DFT results

Ca2Cu6P5 in I4/mmm, tellurium dopant on a phosphorus site (site 1 of 3), 10% Te doping | r²SCAN | density of states within about 0.4 eV of the Fermi level 0.312 states/eV per atom
ferroelectric lithium metatantalate, neutral hydrogen in an interstitial position, supercell size: 40 atoms, reference: pure elements | PBE (remark: doubtful: it includes the strain energy of another functional's geometry) | formation energy 1.6 eV
Mg2O3Zn in C2/c, lithium dopant on a zinc site, site fraction 1/6 | SevenNet-0 (machine-learned potential) | substitution energy -0.8 eV
Hf2TiSe6 in C2/m, sheet, 2 layers | PBE+D3(BJ) | work function 5.3 eV
GeO4Ru in Cmmm, (010)-oriented surface, film thickness 12.7 Å | PBE | calculated band gap 0.0 eV
AsBrCaCd in P-6m2, (11-20)-oriented surface, film thickness 7.2 Å | HSE06 | electron affinity 2.5 eV
ordered Al0.75Ga0.25Sb0.75As0.25 in R3m | revPBE | mean electron effective mass 0.12 electron masses
Ca4Sb2Se in P-6m2, (11-20)-oriented surface, film thickness 12.4 Å | HSE06 | ionization potential 3.9 eV
Na4ScNbN4 in P2/m | PBEsol | density 2.970 g/cm³ | mean distance to the nearest neighbour 2.221 Å | lattice constant a 5.606 Å | lattice constant b 3.222 Å | lattice constant c 8.847 Å | β of the conventional cell 90.15 °
T′-La2CuO4 in I4/mmm, (100) surface, 10.0 Å film | PBEsol+D3(BJ) | density of states within about 0.2 eV of the Fermi level 0.243 states/eV per atom
C2NbTi in R-3m, neutral vacant niobium site, supercell size: 28 atoms, reference: pure elements | PBE | formation energy 6.2 eV
rutile titanium(IV) oxide, (001)-oriented surface, film thickness 11.7 Å | r²SCAN | electron affinity 3.7 eV [lab value: TiO2 (rutile, P42/mnm): electron affinity 3.9 eV (approximate)]